DFT-LDA gives Na2LiRhH6 [Fm-3m] a vL (polycrystal) of 5.622 km s⁻¹, a transverse elastic wave velocity in the polycrystal of 3.487 km s⁻¹ and an elastic Debye temperature θD of 552.9 K.
DFT (PBEsol) predicts that Sn8PtIr3 [Pm-3m] has a vL (polycrystal) of 4.018 km s⁻¹, a transverse elastic wave velocity in the polycrystal of 1.881 km s⁻¹ and an elastic Debye temperature θD of 226.8 K.
DFT (PBEsol) gives V3NbTa2 [R-3m] a vL (polycrystal) of 5.102 km s⁻¹, a transverse elastic wave velocity in the polycrystal of 2.305 km s⁻¹ and an elastic Debye temperature θD of 310.6 K.
DFT (PBEsol) gives AlGaIn2SbAs3 [P1] a vL (polycrystal) of 4.356 km s⁻¹, a transverse elastic wave velocity in the polycrystal of 2.422 km s⁻¹ and an elastic Debye temperature θD of 268.5 K.
PET-OMAD-S (machine-learned potential) predicts that AlPdLi2 [F-43m] has a vL (polycrystal) of 5.000 km s⁻¹, a transverse elastic wave velocity in the polycrystal of 2.616 km s⁻¹ and an elastic Debye temperature θD of 363.9 K.
DFT (r2SCAN) gives Mn6CoMg3O16 [P3m1] (remark: not the ground state) a vL (polycrystal) of 7.661 km s⁻¹, a transverse elastic wave velocity in the polycrystal of 4.092 km s⁻¹ and an elastic Debye temperature θD of 629.0 K.
DFT (PBEsol) gives Zn2Pd3CdMg2 [Immm] a vL (polycrystal) of 4.610 km s⁻¹, a transverse elastic wave velocity in the polycrystal of 2.378 km s⁻¹ and an elastic Debye temperature θD of 318.9 K.
MACE-MPA-0 (machine-learned potential) gives ZrScSi4 [F-43m] a vL (polycrystal) of 5.618 km s⁻¹, a transverse elastic wave velocity in the polycrystal of 2.253 km s⁻¹ and an elastic Debye temperature θD of 303.1 K.
GFN1-xTB (tight binding) gives InB3N4 [P-43m] a vL (polycrystal) of 8.970 km s⁻¹, a transverse elastic wave velocity in the polycrystal of 4.900 km s⁻¹ and an elastic Debye temperature θD of 806.8 K.
DFT (PBEsol) predicts that GaAlB2As4 [Amm2] has a vL (polycrystal) of 6.111 km s⁻¹, a transverse elastic wave velocity in the polycrystal of 3.633 km s⁻¹ and an elastic Debye temperature θD of 458.2 K.
DFT (PBEsol) predicts that Ba2TiSnSe6 [Fm-3m] has a vL (polycrystal) of 3.862 km s⁻¹, a transverse elastic wave velocity in the polycrystal of 1.975 km s⁻¹ and an elastic Debye temperature θD of 219.1 K.
DFT (PBEsol) gives cubic RuTe2 (at 3 GPa) a vL (polycrystal) of 5.351 km s⁻¹, a transverse elastic wave velocity in the polycrystal of 3.082 km s⁻¹ and an elastic Debye temperature θD of 367.1 K.
MACE-MPA-0 (machine-learned potential) predicts that InAl7N5As2P [Pm] has a vL (polycrystal) of 6.931 km s⁻¹, a transverse elastic wave velocity in the polycrystal of 3.448 km s⁻¹ and an elastic Debye temperature θD of 467.5 K.
DFT (PBEsol) gives TaNb5 [Cmmm] a vL (polycrystal) of 4.840 km s⁻¹, a transverse elastic wave velocity in the polycrystal of 1.943 km s⁻¹ and an elastic Debye temperature θD of 252.2 K.
PET-OMAD-S (machine-learned potential) gives PdAl [R-3m] a vL (polycrystal) of 5.343 km s⁻¹, a transverse elastic wave velocity in the polycrystal of 2.605 km s⁻¹ and an elastic Debye temperature θD of 360.8 K.
DFT (r2SCAN) gives AgCdPt3 [P2/m] a vL (polycrystal) of 4.001 km s⁻¹, a transverse elastic wave velocity in the polycrystal of 1.830 km s⁻¹ and an elastic Debye temperature θD of 242.9 K.
MACE-MPA-0 (machine-learned potential) gives ScCu5 [F-43m] a vL (polycrystal) of 4.939 km s⁻¹, a transverse elastic wave velocity in the polycrystal of 2.595 km s⁻¹ and an elastic Debye temperature θD of 361.0 K.
DFT (PBEsol) predicts that ZnMgY2Cs2Se6 [Amm2] has a vL (polycrystal) of 3.125 km s⁻¹, a transverse elastic wave velocity in the polycrystal of 1.813 km s⁻¹ and an elastic Debye temperature θD of 193.1 K.
DFT (PBEsol) gives Ba2Mg2Al5Ga [C222] (remark: doubtful: it relaxed to a cell whose proportions differ from the given one's by over 8%) a vL (polycrystal) of 5.025 km s⁻¹, a transverse elastic wave velocity in the polycrystal of 3.015 km s⁻¹ and an elastic Debye temperature θD of 343.2 K.
DFT (PBEsol) gives Al2V6Nb3Ta [R3m] a vL (polycrystal) of 6.087 km s⁻¹, a transverse elastic wave velocity in the polycrystal of 3.090 km s⁻¹ and an elastic Debye temperature θD of 419.6 K.
DFT (r2SCAN) predicts that TaZrMg [Cmme] has a vL (polycrystal) of 4.052 km s⁻¹, a transverse elastic wave velocity in the polycrystal of 2.068 km s⁻¹ and an elastic Debye temperature θD of 250.5 K.
MACE-MPA-0+D3(BJ) (machine-learned potential) gives LiK2Sb [F-43m] (remark: doubtful: the cell is unstable against strain in DFT) a vL (polycrystal) of 3.449 km s⁻¹, a transverse elastic wave velocity in the polycrystal of 1.687 km s⁻¹ and an elastic Debye temperature θD of 186.7 K.
PET-OMAD-S (machine-learned potential) predicts that Ga4PN3 [Cm] has a vL (polycrystal) of 6.415 km s⁻¹, a transverse elastic wave velocity in the polycrystal of 3.463 km s⁻¹ and an elastic Debye temperature θD of 485.1 K.
rVV10 gives InHf5N4 [Pm] a vL (polycrystal) of 4.849 km s⁻¹, a transverse elastic wave velocity in the polycrystal of 2.781 km s⁻¹ and an elastic Debye temperature θD of 376.0 K.